{"formula": "zinc bismuth telluride (ZnBi2Te)", "sg": "R3m, #160", "xc": "rev-vdW-DF2", "D_calc [g cm⁻³]": 7.443, "mean nearest-neighbor separation [Å]": 2.797, "unit-cell parameter a [Å]": 4.390, "lattice constant c [Å]": 24.50, "mean first-shell distance ⟨R⟩ for the Bi site [Å]": 3.005}
{"formula": "intermetallic Li4Cu5", "sg": "I4/mmm, #139", "xc": "PBEsol", "D_calc [g cm⁻³]": 5.261, "mean nearest-neighbor separation [Å]": 2.486, "unit-cell parameter a [Å]": 7.575, "lattice constant c [Å]": 3.801, "⟨d⟩ from the Li site to its 12 NNs [Å]": 2.588}
{"formula": "thallium cadmium chromium iodide (TlCdCrI6)", "sg": "P312, #149", "xc": "PBEsol", "D_calc [g cm⁻³]": 5.486, "mean nearest-neighbor separation [Å]": 2.815, "unit-cell parameter a [Å]": 7.350, "lattice constant c [Å]": 7.312, "⟨d⟩ from the I site to its 2 NNs [Å]": 2.833}
{"formula": "AlB2-type MnB2", "sg": "P6/mmm", "xc": "r²SCAN", "remark": "not the ground state", "D_calc [g cm⁻³]": 5.298, "mean nearest-neighbor separation [Å]": 1.924, "unit-cell parameter a [Å]": 2.990, "lattice constant c [Å]": 3.100, "⟨d⟩ from the Mn site to its 12 NNs [Å]": 2.320, "experimental value": "density 5.344 g/cm³ (X-ray), a = 3.009, c = 3.039 Å"}